- CrPSe3 (C2/m): r2SCAN+rVV10 energy of formation -0.45 eV/atom
- βII-lithium iron silicate: Boltzmann equation in r2SCAN share of the lattice thermal conductivity that is tunnelling between modes at 300 K by the Boltzmann equation in r2SCAN 3.38 %, mean width of the phonons, as a share of their frequency, at 300 K by the Boltzmann equation in r2SCAN 1.47 %
- rhombohedral IrTe6I3 (No. 167): HSE06+D3 energy of formation -0.21 eV/atom
- monoclinic CrAl2Li2SbO8 (No. 8): derived from Berry phases under strain for piezoelectricity (r2SCAN+U, with HSE06's ε∞) sensing figure of a clamped film 4.1 GV/m
- HoGeSi (Cmcm), (061) surface: r2SCAN surface energy 0.86 J/m2
- tetragonal BeCd4Te5 (No. 82): r2SCAN lattice thermal conductivity in its best direction at 300 K by the Boltzmann equation in r2SCAN 4.08 W/(m K)
- tetragonal BiAcLi (No. 129): r2SCAN+rVV10 density 8.28 g/cm³, energy above competing phases 36 meV/atom, cohesive energy 3.55 eV/atom, states at Fermi level 0.19 per eV per atom
- anti-Th3P4-type Bi3Pr4: r2SCAN+rVV10 density 8.60 g/cm³, energy above competing phases 22 meV/atom, states at Fermi level 0.82 per eV per atom
- rhombohedral Zn2GeO4 (zinc germanate) (No. 148): Boltzmann equation in the hybrid HSE06 share of the lattice thermal conductivity that is tunnelling between modes at 300 K by the Boltzmann equation in HSE06 8.24 %, ratio of the lattice thermal conductivity in HSE06 at 300 K in the best direction to that in the worst 1.93, lattice thermal conductivity in HSE06 at 300 K in the worst direction 5.23 W/(m K), mean width of the phonons, as a share of their frequency, in HSE06 at 300 K 1.4 %, mean lattice thermal conductivity at 300 K by the Boltzmann equation in HSE06 6.85 W/(m K)
- cubic Al2Hf (No. 227): r2SCAN, with independent particles film's extinction coefficient k at 365 nm 2.97, film's refractive index n at 365 nm 2.65
- cubic Cd4OS3 (No. 215), temperature: 300, grain: 20, mass of: Cd, mass: 65.4: Boltzmann equation in the hybrid HSE06, with Cd's mass set to 65.4 share of the lattice thermal conductivity that is tunnelling between modes at 300 K by the Boltzmann equation in HSE06, with one element's mass changed 1.75 %, share of the heat-carrying phonons' scattering that is by four-phonon collisions at 300 K by the Boltzmann equation in HSE06, with one element's mass changed 25.0 %, free path beyond which half of the heat is carried at 300 K by the Boltzmann equation in HSE06, with one element's mass changed 108.6 nm, lattice thermal conductivity along a at 300 K by the Boltzmann equation in HSE06, with one element's mass changed 9.49 W/(m K), lattice thermal conductivity along b at 300 K by the Boltzmann equation in HSE06, with one element's mass changed 9.49 W/(m K), lattice thermal conductivity along c at 300 K by the Boltzmann equation in HSE06, with one element's mass changed 9.49 W/(m K)
- SrCaZn (Pnma), spin-orbit: if heavy: r2SCAN resistivity at 300 K of a square wire 8 nm wide in r2SCAN, with any correction for spin-orbit coupling 46.3 μΩ cm